First-principles data

1. BaSbSe₂F (P-1, #2): r2SCAN+rVV10 rms vibrational amplitude of barium along a single axis at T = 298 K 0.109 Å, rms vibrational amplitude of antimony along a single axis at T = 298 K 0.132 Å, rms vibrational amplitude of selenium along a single axis at T = 298 K 0.137 Å, rms vibrational amplitude of fluorine along a single axis at T = 298 K 0.123 Å